Calculated properties

r²SCAN gives a neutral cerium vacancy (V$_{\mathrm{Ce}}$) in CeMo$_2$CSi$_2$ (P4/mmm, #123) (24-atom cell) a density of electronic states g(E) within roughly 0.4 eV on either side of the Fermi level of 0.788 states/eV per atom.